| Compound | Symmetry | System | Theory | Remark | Result |
|---|---|---|---|---|---|
| SnF4 (001) surface | - | top Sn atom (originally bonded to 6 F) carrying 1 en (en = ethylenediamine), 1.65 nm^2 surface supercell | r²SCAN+rVV10 | - | Bader charge q of the tin atom 2.68 e; total ligand charge by Bader partitioning 0.48 e; outward atomic displacement of Sn 0.29 Å; shortest tin–surface bond length 2.05 Å; remaining back-bond count of the Sn atom to the surface 4 |
| fluorine-terminated rutile SnO2(110) at 9.3 F nm⁻² | - | top Sn atom (originally bonded to 5 O and 1 F) carrying 4 OCH3 (the surface has 4 F fewer), 1.29 nm^2 surface supercell | r²SCAN+rVV10 | a state may be metastable; sensitive to the slab's thickness | Bader charge q of the tin atom 2.48 e; total ligand charge by Bader partitioning -2.35 e; outward atomic displacement of Sn 1.62 Å; shortest tin–surface bond length 2.06 Å; remaining back-bond count of the Sn atom to the surface 2 |
| unterminated diamond(001) surface in its 2×1 reconstruction | - | neutral Sn atom on C's site, periodic surface cell, 1.01 nm² | r²SCAN+rVV10 | includes a rearrangement of the surface | Bader charge of the Sn atom (in the third atomic layer (between the dimer rows)) 1.75 e; Bader charge of the Sn atom (in the fourth atomic layer (between the dimer rows)) 1.76 e; Bader charge of the Sn atom (in the fourth atomic layer (under a dimer row)) 1.77 e |
| ordered AlSb0.75As0.25 | P-43m | Sn_Sb defect, chemically ordered alloy | r²SCAN+rVV10 | this charge state isn't settled | tin Bader net charge at a total defect charge of +1 -1.35 e |